Simulation summary

At the r2SCAN+rVV10//rev-vdW-DF2 level, CuI on Al-terminated θ-CuAl₂(001) with 15.7 Al/nm² precoverage (1.46 nm² cell) (remark: the same calculation in rev-vdW-DF2 missed its lab check on clean surfaces; the surface itself rearranges; it may split as it lands) shows an adsorption energy (negative if bound) of -3.96 eV and a change in adsorption energy from the clean surface (positive if weaker) of -0.45 eV.
At the DFT-HSE06 level, the Crᵢ defect in fluorite CaF₂ (remark: a lower state may be missing; a further charge may be stable; this method missed its lab check) shows a highest stable charge of 3 e.
At the PBE0-D3(BJ)//ωB97X-D3(BJ) level, the homogeneous gas reaction in which Sn(CH₃)₂Cl₂ and Al(CH₃)₃ swap ligands to yield Sn(CH₃)₃Cl and Al(CH₃)₂Cl (remark: not checked against measurements) shows a reaction enthalpy at 298 K of -60.3 kJ/mol.
According to ωB97M-V/C-PCM//B3LYP-D4, the aqueous cleavage of the Si-N bond of Si(OSiH3)3-NHSiH3 (a cluster model of silicon oxynitride) by F⁻ with NH4⁺ (3 further explicit waters, etchant at 1 mol/L, its parts already together, associative path) (remark: this method missed its lab check; ωB97M-V's Si-N barriers are far below those from measured etch rates) has a Gibbs energy barrier at 25 °C (largest rise from the reactants or any minimum reached first) of 58.3 kJ/mol and a log10 of the Eyring rate per bond in s⁻¹ (25 °C, 1 mol/L of preassociated etchant) of 2.6.